Calculated properties

compound, symmetry, case, functional, remark, surface energy per unit area [J/m²]
tetragonal Nb2ZnAl5, P4/mmm, (001) slab, DFT (r2SCAN), -, 2.06
trigonal Ba2NiTeO6, P-3m1, (10-10) slab, r2SCAN+U, -, 1.04
rhombohedral Li2TaNbO6, R3, (01-12) slab, DFT (r2SCAN), -, 0.97
monoclinic Cs4GaAlBi4, P2_1/m, (100) slab, DFT (r2SCAN), -, 0.18
trigonal CuRhTe2, P-3m1, (0001) slab, DFT (r2SCAN), -, 0.41
monoclinic CoCrB2O6, C2/c, (201) slab, r2SCAN+U, -, 0.96
PtBe4Al, P-6m2, (21-30) surface, DFT (r2SCAN), -, 1.62
trigonal SnMoO2S2, P3m1, (0001) slab, r2SCAN+rVV10, -, 0.19
tetragonal Sr4Ga8Ge15, I-42m, (321) slab, r2SCAN+rVV10, may be polar, 1.07
SrRu2O6, P-31m, (0001) surface, DFT (r2SCAN), -, 0.87
orthorhombic Cr5C4N, Amm2, "(031) slab, no spin", DFT-PBEsol, -, 3.83
tetragonal NaLiTlSb, P4/nmm, (100) slab, DFT (r2SCAN), perhaps lowered by a distortion, 0.36
tetragonal Pd2Ag11Zn7, P4/mmm, (001) slab, DFT-PBEsol, -, 1.10
AgGeSbO5, Pna21, (101) surface, r2SCAN+rVV10, may be polar, 1.21
monoclinic Ca2LuTaN4, P2/c, (10-1) slab, DFT (r2SCAN), -, 0.96
Cr2SiO5, P-1, (010) surface, DFT (r2SCAN), -, 1.50